compound  symmetry  case  functional  result
Sc2HfPd3Ge3  Amm2  neutral Ge-on-Sc antisite, 36-atom cell  HSE06  electronic DOS in a window of about ±0.4 eV centered on the Fermi energy 0.370 states/eV per atom
PrRh2Si2  I4/mmm  -  PBEsol  atomic volume 16 A^3/atom